{"compound": "trigonal Ta2Ru", "space_group": "No. 164", "method": "r2SCAN+SOC", "density of states within about 0.2 eV of the Fermi level [states/eV per atom]": 0.363}
{"compound": "CsKAg2O4", "space_group": "C2", "method": "r²SCAN", "shortest distance from Ag to its first shell of neighbours [Å]": 1.993, "longest distance from Ag to its first shell of neighbours [Å]": 2.014}